Calculated properties

| Compound | Symmetry | System | Method | Remark | Result |
|---|---|---|---|---|---|
| amorphous mixed oxide of indium, gallium and zinc in the atomic proportions 2:3:1 | - | O atom (bonded to 1 In and 2 Ga; 2.97 Å from the defect) at an O vacancy (charge +2; the missing O was bonded to 1 In and 2 Ga; nearest metals Ga at 2.4 Å, In at 2.5 Å, Ga at 3.4 Å, In at 3.4 Å and Ga at 3.4 Å) | HSE06 on r²SCAN geometries | such values missed their lab check; a learned potential made the glass; includes a lasting rearrangement of the glass | ¹⁷O C_Q 4.82 MHz |
| interstitial K in amorphous Pd80Si20 | - | initially placed in the largest voids and relaxed, averaged over sites | RPBE on r²SCAN geometries | not checked against measurements; a learned potential made the glass | incorporation energy with respect to bulk K 1.81 eV; solution energy at the easiest hop's saddle against bulk K 3.05 eV |
| α-Al2O3 | R-3c | N interstitial, total magnetic moment 1 μB for q = 0 and 0 μB for q = -1, metastable configuration at q = -1 | DD-r²SCAN | from an extrapolated curve; such barriers missed their lab check, and real ones can be far lower | classical barrier to hole trapping by the defect in charge state -1, from configuration-coordinate curves 2.02 eV |
| perovskite BaTiO3:Pb (1 Pb_Ba per 8 f.u.) | - | relaxed to zero stress, R3m symmetry, referred to the pseudocubic cell with a ≤ b ≤ c | PBEsol on r²SCAN+rVV10 geometries | not checked against measurements | average a-axis dynamical effective charge of barium 2.82 e; mean Ba BEC along b 2.82 e; mean Born effective charge Z*cc of Ba 2.82 e; average a-axis dynamical effective charge of lead 3.56 e; mean Pb BEC along b 3.56 e; mean Born effective charge Z*cc of Pb 3.56 e |
| amorphous In-Ga-Zn oxide (In:Ga:Zn = 5:1:3) | - | Ga atom (bonded to 5 O; 3.73 Å from the defect) at an O vacancy holding two H (charge +2; as one H on metal and a hydroxyl; the missing O was bonded to 2 In and 2 Zn; nearest metals In at 1.9 Å, Zn at 2.1 Å, Zn at 2.2 Å, In at 2.6 Å and Zn at 3.7 Å) | LAK on r²SCAN geometries | such values missed their lab check; a learned potential made the glass; the sign means little, as η is near 1 | ⁷¹Ga C_Q -9.6 MHz |
| ZrCp(NMe2)3 adsorbed on bare hexagonal La2O3(0001) | - | molecular adsorption, coverage 0.83 nm⁻² | RPBE-D3//r²SCAN+rVV10 | not checked against measurements | adsorption energy, defined as E(adsorbate/surface) − E(surface) − E(free adsorbate) -1.75 eV |
| C | Fd-3m | H on an interstitial site at the Frank sessile partial dislocation of interstitial type, Burgers vector 1/3⟨111⟩, line along ⟨110⟩, fault plane (111), core structure: 5/7 ring, with every atom fourfold, one defect per 10.1 Å of line | dielectric-dependent r²SCAN hybrid on r²SCAN geometries | the same calculation in r2SCAN missed its lab check in Si | defect–dislocation interaction energy at defect charge q = 0, with attraction counted as positive 4.04 eV |
| gaseous SnF2(OH)2 | - | name: difluorodihydroxotin | binary-encounter-Bethe (BEB) theory on G0W0 levels//ωB97X-D3(BJ) | not checked against measurements | energy of the electron-impact ionisation cross-section maximum 99 eV |
| baddeleyite (ZrO2) | - | Ga–Ga complex (Ga(Zr)–Ga(Zr)), charge -1, spin 1/2, about C1 symmetry, nucleus: O with 1 Ga at 1.91 Å and 2 Zr at 2.10 to 2.13 Å, 2.77 Å from the atom with the most spin | PBEsol on HSE06 geometries | this charge is never the stable one | isotropic part of the ¹⁷O hyperfine tensor -2.55 MHz; A_dip(¹⁷O) (A∥ = A_iso + 2A_dip) -3.98 MHz; electric quadrupole interaction constant eQV_zz/h of O-17 -3.26 MHz; Voronoi atomic spin population ρ 0.022 electrons |
| near-interfacial Zn_i defect in an a-Al2O3/a-InGaZn4O7 stack | - | 6.9 Å into the amorphous InGaZn4O7 from interface 2, bonded to 4 O at charge +2, Fermi level at the VBM of amorphous InGaZn4O7, against hcp Zn | r²SCAN | one site in one model; includes a wider rearrangement of the stack; the defect moves or rebonds away from this site; not converged with the cell's size; not checked against measurements | ΔHf (q = +2) -3.81 eV |
| decomposition step of surface-bound cyclic CH2CH2CH2CH2CH2CH2 to cyclic CH2CH2CH2CH2CH2CH plus adsorbed H on Si/Ti-terminated Ti5Si3(0001) | - | - | rev-vdW-DF2 | this method missed its lab check; the program warned about an electronic state | ETS − EIS, with the adsorbed reactant as initial state 0.44 eV; apparent activation energy relative to the gas-phase reactant -0.26 eV |
| HfSiO4 | I41/amd | La on Hf's site next to P on Si's site, in its lowest form at each charge | r²SCAN | not checked against measurements | lowest principal value of the elastic dipole tensor for q = -2, EF = E_VBM (positive = expansive) 29.7 eV; intermediate principal component of the defect elastic dipole in charge state -2, Fermi energy at the valence-band maximum, positive for a defect that expands the host 33.5 eV; highest elastic dipole principal value for the defect with charge -2, Fermi level at the top of the valence band (expansion positive) 41.9 eV |
| amorphous mixed oxide of indium, gallium and zinc in the atomic proportions 1:1:2 | - | Zn atom (bonded to 4 O; 3.51 Å from the defect) at an O vacancy (charge 0; the missing O was bonded to 1 Ga and 3 Zn; nearest metals Ga at 1.4 Å, Zn at 1.7 Å, Zn at 1.7 Å, Zn at 2.3 Å and Zn at 3.3 Å) | r²SCAN | such values missed their lab check; a learned potential made the glass | zinc-67 quadrupolar coupling C_Q 19.4 MHz; electric field gradient asymmetry parameter 0.76 |
| Ag replacing Al at the (112)[1-10] STGB in θ-CuAl2 | - | solute swapped for an Al atom 1.1 Å from the plane of the boundary, one per 0.83 nm² of boundary area | r²SCAN | not checked against measurements | segregation energy relative to a substitutional site in bulk CuAl2 (negative = favorable segregation) -0.48 eV |
| the gas-phase abstraction Mo((CH3)3CN)2Cl2 + OH → Mo(CH3C(CH2)(CH3)N)((CH3)3CN)Cl2 + H2O | - | - | r²SCAN-D4//ωB97X-D3(BJ) | the same calculation in ωB97M-V missed its lab check on transition metals' reaction enthalpies; a species has a lower, rearranged form | enthalpy change of the reaction at 298 K -70.9 kJ mol⁻¹ |
| alpha-cristobalite SiO2 (101) surface carrying 4.9 × 10¹⁴ single silanols/cm² | - | band of the bend of CH bonded to two C and O (mixed with the umbrella of CH3 bonded to C; 6 modes per cell) at the reacting site after the step O-H* + Hf(OiPr)4 → O-Hf(OiPr)3* + iPrOH, simulation cell of 1.6 nm² | rev-vdW-DF2 | not checked against measurements; the product may have lower forms | infrared band strength per cell for out-of-plane polarisation 6.4 km/mol |